First-principles data

Formula, System, Method, Remark, Harmonic vibrational wavenumber ν̃ [cm^-1], Harmonic frequency with H replaced by D [cm^-1]
Q³ α-cristobalite SiO2(101) surface (4.9 SiOH nm⁻²), "band of the Si-O stretch of OH bonded to Si (one mode per cell) at the reacting site after the step O-SiMe3* + InMe3 → O-InMe2* + SiMe4 (earlier: SiMe3(NMe2) binds at O-H and loses NMe2 as HNMe2), cell area 1.6 nm²", r2SCAN+rVV10, such values missed their lab check in r2SCAN+rVV10; the product may have lower forms, 929, 929